Computed values

Q: What does rev-vdW-DF2//r2SCAN+rVV10 give for the reaction 1/2 N2(g) → N(surface) on initially clean Al(111) after adsorption of 10.9 N atoms per nm² (lateral cell area of 0.83 nm²) (remark: r2SCAN+rVV10 missed its lab check; a rebuilt layer, which a real surface needn't reach)?
A: The mean reaction energy (from zero up to this coverage) is -1.88 eV and the mean reaction energy (from 7.3 per nm² up to this coverage) is -2.35 eV.

Q: What does RPBE//r2SCAN+rVV10 give for the reaction 1/2 O2(g) → O(surface) on Si0.5Ge0.5(100)-(2×1), with one Cl on each dimer atom, after adsorbing 1.6 O per nm² (1.23 nm² cell) (remark: r2SCAN+rVV10 missed its lab check on metals; a rebuilt layer, which a real surface needn't reach; one random arrangement of the alloy)?
A: The mean reaction energy (from zero up to this coverage) is -2.99 eV and the mean reaction energy (from 0.8 per nm² up to this coverage) is -2.99 eV.

Q: What does rev-vdW-DF2//r2SCAN+rVV10 give for the reaction H(g) → H(surface) on rearranged bare (010)-oriented beta-Ga₂O₃ surface after adsorbing 14.6 × 10¹⁴ H atoms/cm² (lateral cell area of 1.37 nm²) (remark: not checked against measurements; a rebuilt layer, which a real surface needn't reach)?
A: The mean reaction energy (from zero up to this coverage) is -2.78 eV.

Q: What does rev-vdW-DF2//r2SCAN+rVV10 give for the reaction OH(surface) + HF(g) → F(surface) + H2O(g) on hydroxylated monoclinic HfO2(-111), with 2.3 terminal OH and 2.3 bridging OH per nm², after replacing 3.1 OH per nm² by F (1.31 nm² cell) (remark: not checked against measurements)?
A: The mean reaction energy (from zero up to this coverage) is -0.43 eV and the mean reaction energy (from 1.5 per nm² up to this coverage) is -0.34 eV.

Task: estimate the rev-vdW-DF2//r2SCAN+rVV10 result for the reaction 1/2 H2(g) → H(surface) on initially clean Cu(110) after adsorption of 1.4 H atoms per nm² (lateral cell area of 0.72 nm²) (remark: r2SCAN+rVV10 missed its lab check).
Answer: mean reaction energy (from zero up to this coverage) -0.13 eV

Q: What does HSE06//r2SCAN+rVV10 give for the reaction H(surface) + 1/2 Br2(g) → Br(surface) + 1/2 H2(g) on Si(100) 2×1 with both atoms of every dimer bearing one H, and Br in place of 6.8 H per nm² (lateral cell area of 1.18 nm²) (remark: r2SCAN+rVV10 missed its lab check on metals)?
A: The mean reaction energy (from zero up to this coverage) is -1.17 eV.

Task: estimate the rev-vdW-DF2//r2SCAN+rVV10 result for the reaction S(g) → S(surface) on initially clean Ir(111) after adsorption of 3.9 S atoms per nm² (lateral cell area of 0.76 nm²) (remark: r2SCAN+rVV10 missed its lab check).
Answer: mean reaction energy (from zero up to this coverage) -5.50 eV

Task: estimate the HSE06//r2SCAN+rVV10 result for the reaction OH(surface) + 1/2 Br2(g) → Br(surface) + 1/2 O2(g) + 1/2 H2(g) on rearranged OH-terminated amorphous Al₂O₃ with 1.8 OH/nm² replaced by Br (lateral cell area of 1.11 nm²) (remark: not checked against measurements; a rebuilt layer, which a real surface needn't reach; one patch of a glass that a learned potential made).
Answer: mean reaction energy (from zero up to this coverage) 1.74 eV

Q: What does r2SCAN+rVV10 give for the reaction HCl(g) → HCl(surface, split or whole) on rearranged form of amorphous InGaZnO4 with OH, after adsorbing 1.7 HCl per nm² (1.16 nm² cell) (remark: not checked against measurements; a rebuilt layer, which a real surface needn't reach; one patch of a glass that a learned potential made)?
A: The mean reaction energy (from zero up to this coverage) is -1.84 eV and the mean reaction energy (from 0.9 per nm² up to this coverage) is -1.65 eV.

Task: estimate the rev-vdW-DF2//r2SCAN+rVV10 result for the reaction O(surface) + 2 HCl(g) → 2 Cl(surface) + H2O(g) on initially pristine wurtzite-phase ZnO (101̄0) after 1 O → 2 Cl exchange at 0.7 O per nm² (lateral cell area of 1.34 nm²) (remark: not checked against measurements).
Answer: mean reaction energy (from zero up to this coverage) -2.25 eV

Task: estimate the HSE06//r2SCAN+rVV10 result for the reaction OH(surface) + HCl(g) → Cl(surface) + H2O(g) on OH-covered anatase TiO₂(001) with 4.7 nm⁻² on-top OH, after one-for-one Cl-for-OH exchange of 0.8 OH nm⁻² (lateral cell area of 1.28 nm²) (remark: not checked against measurements; a rebuilt layer, which a real surface needn't reach).
Answer: mean reaction energy (from zero up to this coverage) -0.08 eV

Task: estimate the HSE06//r2SCAN+rVV10 result for the reaction NH2(surface) + 1/2 Cl2(g) → Cl(surface) + 1/2 N2(g) + H2(g) on rearranged form of α-cristobalite SiO2(101) with NH2, after replacing 1.2 NH2 per nm² by Cl (1.63 nm² cell) (remark: not checked against measurements; the surface is metastable, as it has a lower form).
Answer: mean reaction energy (from zero up to this coverage) -0.18 eV